DFT results

Calculations on triclinic C23H34O3 in P1 with r2SCAN+rVV10 yield an elastic constant C24 of 3.0 GPa, an elastic constant C25 of -2.2 GPa, an elastic constant C26 of 1.0 GPa, an elastic constant C34 of 4.4 GPa, an elastic constant C35 of -3.1 GPa and an elastic constant C36 of -3.0 GPa.

Calculations on triclinic Na2Mg(SeO4)2·2H2O in P-1 with DFT-r2SCAN yield an elastic constant C24 of 4.1 GPa, an elastic constant C25 of 1.6 GPa, an elastic constant C26 of 7.0 GPa, an elastic constant C34 of 10.1 GPa, an elastic constant C35 of -1.8 GPa and an elastic constant C36 of -2.6 GPa.

With DFT-r2SCAN, we obtain for tetragonal As3GeLa2Pd4 in P-4m2 an elastic constant C11 of 161 GPa, an elastic constant C12 of 84.7 GPa, an elastic constant C13 of 100 GPa, an elastic constant C33 of 163 GPa, an elastic constant C44 of 42.1 GPa and an elastic constant C66 of 33.3 GPa.

With DFT-r2SCAN, we obtain for Gd2WO6 in C2/c an elastic constant C44 of 55.0 GPa, an elastic constant C55 of 67.3 GPa, an elastic constant C66 of 33.9 GPa, an elastic constant C15 of 21.6 GPa, an elastic constant C25 of 6.9 GPa and an elastic constant C35 of 5.9 GPa.

Calculations on monoclinic AgO6SiTe in C2/c with DFT-r2SCAN yield an elastic constant C11 of 330 GPa, an elastic constant C12 of 140 GPa, an elastic constant C13 of 61.5 GPa, an elastic constant C22 of 302 GPa, an elastic constant C23 of 55.0 GPa and an elastic constant C33 of 140 GPa.

With DFT-r2SCAN, we obtain for YHfNi2P2 in P63/mmc an elastic constant C11 of 322 GPa, an elastic constant C12 of 130 GPa, an elastic constant C13 of 84.7 GPa, an elastic constant C33 of 231 GPa and an elastic constant C44 of 87.1 GPa.

Calculations on orthorhombic MnPd4Pt in Cmmm with DFT-r2SCAN yield an elastic constant C11 of 237 GPa, an elastic constant C12 of 150 GPa, an elastic constant C13 of 160 GPa, an elastic constant C22 of 243 GPa, an elastic constant C23 of 153 GPa and an elastic constant C33 of 238 GPa.

With DFT-r2SCAN, we obtain for rhombohedral tristrontium dinitride in R-3c an elastic constant C11 of 103 GPa, an elastic constant C12 of 50.4 GPa, an elastic constant C13 of 32.9 GPa, an elastic constant C33 of 89.5 GPa, an elastic constant C44 of 25.7 GPa and an elastic constant C14 of 3.9 GPa.